| compound | space group | theory | bulk modulus B [GPa] |
|---|---|---|---|
| Tm2Co3Ga9 | #63 | r²SCAN | 126 |
| Y2MnIr3 | #194 | r²SCAN | 168 |
| ordered Cd0.75Zn0.25Se | #215 | r²SCAN+rVV10 | 57 |
| Rh3SnB | P4/mbm | r²SCAN | 217 |